K$_{3}$SbO$_{4}$ (P-43n, cubic), -4.5% (001) biaxial strain, out-of-plane dimension fixed by r²SCAN (remark: doubtful) => hole mass (harmonic mean over directions) 4.556 m_e
C$_{10}$H$_{6}$S$_{2}$ (P-1, triclinic), under 1.5 GPa by SCC-DFTB+LJ (tight binding) (remark: doubtful) => hole mass (harmonic mean over directions) 7.958 m_e
C2F3N (Cmc21), at 3 GPa by HSE06+D3 (remark: doubtful) => hole mass (harmonic mean over directions) 5.310 m_e
Cd4HfSiO8 (P2/m) by r²SCAN => hole mass (harmonic mean over directions) 2.589 m_e
Ba$_{4}$Zr$_{3}$O$_{10}$ (I4/mmm, tetragonal), under 12 GPa by r²SCAN (remark: doubtful) => hole mass (harmonic mean over directions) 1.905 m_e
C$_{5}$FeS$_{5}$ (C2/c, monoclinic), under 6 GPa by rev-vdW-DF2 => hole mass (harmonic mean over directions) 1.115 m_e
Ag$_{2}$ZnSiO$_{4}$ (Pc, monoclinic), -0.8% biaxial strain parallel to (001) by r²SCAN (remark: doubtful) => hole mass (harmonic mean over directions) 2.766 m_e
Si$_{2}$H$_{6}$O$_{2}$S (Cmcm, orthorhombic) by r2SCAN+D3(BJ) => hole mass (harmonic mean over directions) 1.847 m_e